Simulation summary

Compound	Space group	System	Functional	Remark	Maximum zone-center phonon frequency (no LO-TO splitting) [cm^-1]	measured
zinc-blende CdSe	F-43m	+3% uniaxial strain along [110]	PBEsol	without LO-TO splitting	166	unstrained CdSe (zincblende, F-43m): zone-centre TO phonon = 169 cm⁻¹ (300 K)